{"compound": "NbWMo6", "space_group": "P4/mmm, #123", "method": "r2SCAN meta-GGA", "Nb 4d electron count per atom (filled states)": 4.1, "mean energy of the filled niobium 4d states measured from the Fermi level [eV]": -2.60, "W 5d electron count per atom (filled states)": 4.8, "mean energy of the filled tungsten 5d states measured from the Fermi level [eV]": -2.93, "Mo 4d electron count per atom (filled states)": 5.2, "mean energy of the filled molybdenum 4d states measured from the Fermi level [eV]": -2.77}
{"compound": "Fe4Pt5Au", "space_group": "P4/mmm, #123", "method": "r2SCAN meta-GGA", "Fe 3d electron count per atom (filled states)": 6.5, "mean energy of the filled iron 3d states measured from the Fermi level [eV]": -3.38, "Pt 5d electron count per atom (filled states)": 9.1, "mean energy of the filled platinum 5d states measured from the Fermi level [eV]": -3.59, "Au 5d electron count per atom (filled states)": 9.7, "mean energy of the filled gold 5d states measured from the Fermi level [eV]": -4.43}
{"compound": "ScMgB4", "space_group": "Immm, #71", "method": "r2SCAN meta-GGA", "Sc 3d electron count per atom (filled states)": 1.8, "mean energy of the filled scandium 3d states measured from the Fermi level [eV]": -3.21, "B 2p electron count per atom (filled states)": 2.7, "mean energy of the filled boron 2p states measured from the Fermi level [eV]": -3.92}
{"compound": "C5H4CuNS", "space_group": "C2/c", "method": "r2SCAN+rVV10", "C 2p electron count per atom (filled states)": 2.6, "carbon 2p band centre (filled states only, valence band top at zero) [eV]": -6.29, "S 3p electron count per atom (filled states)": 4.5, "sulfur 3p band centre (filled states only, valence band top at zero) [eV]": -4.13}
{"compound": "Pt4AlSi3", "space_group": "Pm", "method": "r2SCAN meta-GGA", "Pt 5d electron count per atom (filled states)": 9.0, "mean energy of the filled platinum 5d states measured from the Fermi level [eV]": -4.79, "Al 3p electron count per atom (filled states)": 2.2, "mean energy of the filled aluminum 3p states measured from the Fermi level [eV]": -4.79, "Si 3p electron count per atom (filled states)": 2.7, "mean energy of the filled silicon 3p states measured from the Fermi level [eV]": -5.01}
{"compound": "Y5ZrRu6", "space_group": "Immm, #71", "method": "r2SCAN meta-GGA", "Y 4d electron count per atom (filled states)": 2.1, "mean energy of the filled yttrium 4d states measured from the Fermi level [eV]": -1.88, "Zr 4d electron count per atom (filled states)": 2.8, "mean energy of the filled zirconium 4d states measured from the Fermi level [eV]": -2.12, "Ru 4d electron count per atom (filled states)": 7.5, "mean energy of the filled ruthenium 4d states measured from the Fermi level [eV]": -1.57}
{"compound": "FeCoGaSi", "space_group": "F-43m", "method": "r2SCAN meta-GGA", "Fe 3d electron count per atom (filled states)": 7.1, "mean energy of the filled iron 3d states measured from the Fermi level [eV]": -2.02, "Co 3d electron count per atom (filled states)": 8.1, "mean energy of the filled cobalt 3d states measured from the Fermi level [eV]": -2.19, "Ga 4s electron count per atom (filled states)": 1.1, "mean energy of the filled gallium 4s states measured from the Fermi level [eV]": -8.46}
{"compound": "KTlB2Cl8", "space_group": "R-3, #148", "method": "r2SCAN+rVV10", "K 3p electron count per atom (filled states)": 6.0, "potassium 3p band centre (filled states only, valence band top at zero) [eV]": -11.49, "Tl 6s electron count per atom (filled states)": 2.0, "thallium 6s band centre (filled states only, valence band top at zero) [eV]": -2.17, "Tl 6p electron count per atom (filled states)": 0.7, "B 2p electron count per atom (filled states)": 2.1}
{"compound": "La2PdPt4Ge3", "space_group": "P-4m2, #115", "method": "r2SCAN meta-GGA", "La 5d electron count per atom (filled states)": 2.0, "mean energy of the filled lanthanum 5d states measured from the Fermi level [eV]": -2.87, "La 4f electron count per atom (filled states)": 0.2, "mean energy of the filled lanthanum 4f states measured from the Fermi level [eV]": -2.14, "Pd 4d electron count per atom (filled states)": 9.3, "mean energy of the filled palladium 4d states measured from the Fermi level [eV]": -2.79}
{"compound": "KNb4O5F", "space_group": "P4/mmm", "method": "r2SCAN meta-GGA", "K 3p electron count per atom (filled states)": 6.0, "mean energy of the filled potassium 3p states measured from the Fermi level [eV]": -14.56, "Nb 4d electron count per atom (filled states)": 3.4, "mean energy of the filled niobium 4d states measured from the Fermi level [eV]": -3.51, "O 2p electron count per atom (filled states)": 4.9, "mean energy of the filled oxygen 2p states measured from the Fermi level [eV]": -5.69}
{"compound": "Ag4BeCl6", "space_group": "Cc", "method": "r2SCAN+rVV10", "Ag 4d electron count per atom (filled states)": 9.9, "silver 4d band centre (filled states only, valence band top at zero) [eV]": -2.11, "Cl 3p electron count per atom (filled states)": 5.5, "chlorine 3p band centre (filled states only, valence band top at zero) [eV]": -2.95}
{"compound": "CsGaHfCl6", "space_group": "P-31c", "method": "r2SCAN+rVV10", "Cs 5p electron count per atom (filled states)": 6.0, "cesium 5p band centre (filled states only, valence band top at zero) [eV]": -6.99, "Ga 4s electron count per atom (filled states)": 2.0, "gallium 4s band centre (filled states only, valence band top at zero) [eV]": -2.20, "Ga 4p electron count per atom (filled states)": 0.8, "Hf 5d electron count per atom (filled states)": 2.4}
{"compound": "Ba3Ta2Se9", "space_group": "P21/c, #14", "method": "r2SCAN+rVV10", "Ba 5p electron count per atom (filled states)": 6.0, "barium 5p band centre (filled states only, valence band top at zero) [eV]": -12.76, "Ta 5d electron count per atom (filled states)": 3.7, "Se 4p electron count per atom (filled states)": 4.7, "selenium 4p band centre (filled states only, valence band top at zero) [eV]": -2.15}
{"compound": "ZrPtAuIn", "space_group": "F-43m", "method": "r2SCAN meta-GGA", "Zr 4d electron count per atom (filled states)": 3.0, "mean energy of the filled zirconium 4d states measured from the Fermi level [eV]": -2.90, "Pt 5d electron count per atom (filled states)": 9.0, "mean energy of the filled platinum 5d states measured from the Fermi level [eV]": -3.39, "Au 5d electron count per atom (filled states)": 9.6, "mean energy of the filled gold 5d states measured from the Fermi level [eV]": -5.29}
{"compound": "NiGeSe", "space_group": "P21/c, #14", "method": "r2SCAN meta-GGA", "Ni 3d electron count per atom (filled states)": 8.8, "mean energy of the filled nickel 3d states measured from the Fermi level [eV]": -2.57, "Ge 4s electron count per atom (filled states)": 1.6, "mean energy of the filled germanium 4s states measured from the Fermi level [eV]": -8.55, "Ge 4p electron count per atom (filled states)": 2.5, "mean energy of the filled germanium 4p states measured from the Fermi level [eV]": -3.74}
{"compound": "HfMnGa2", "space_group": "Pnma, #62", "method": "r2SCAN meta-GGA", "Hf 5d electron count per atom (filled states)": 3.1, "mean energy of the filled hafnium 5d states measured from the Fermi level [eV]": -2.23, "Mn 3d electron count per atom (filled states)": 5.7, "mean energy of the filled manganese 3d states measured from the Fermi level [eV]": -2.67, "Ga 4s electron count per atom (filled states)": 1.1, "mean energy of the filled gallium 4s states measured from the Fermi level [eV]": -6.80}